First-principles data

[PBEsol] tetragonal NaCl₂F [P4/mmm, No. 123]: volume = 20 Å³/atom
[SevenNet-l3i5 (machine-learned potential)] orthorhombic CoBiS [Pmn2₁, No. 31]: volume = 19 Å³/atom
[HISS] IrCo7 [Fm-3m], on the lattice of IrRh7 (remark: doubtful: the run may have ended in a false, metastable or unconverged electronic or spin state): density of states within about 0.2 eV of the Fermi level = 0.403 states/eV per atom, spin polarisation near the Fermi level = -62.59 %, largest spin moment on one atom = 2.292 μB
[HSE12] tetragonal Co₃TlAl₂ [P4/mmm, No. 123]: elastic constant C33 = 276.1 GPa, elastic constant C44 = 79.53 GPa, Poisson's ratio (Hill average) = 0.269, longitudinal speed of sound in a polycrystal = 5.570 km/s, transverse speed of sound in a polycrystal = 3.132 km/s, elastic Debye temperature = 446.5 K
[r2SCAN] rhombohedral MgCdO₂ [R3̄m, No. 166], -1% (0001) biaxial strain: volume = 11 Å³/atom
[LDA+SOC] alpha-yttrium dicarbide, under uniaxial strain of +1% in the [110] direction: density of states within about 0.2 eV of the Fermi level = 0.265 states/eV per atom, mean Fermi velocity = 9.090 10⁵ m/s
[AM05] NiLuZn [P-62m]: density of states within about 0.2 eV of the Fermi level = 0.800 states/eV per atom
[SevenNet-l3i5 (machine-learned potential)] hexagonal SrPtZn [P6₃/mmc, No. 194]: bulk modulus = 60 GPa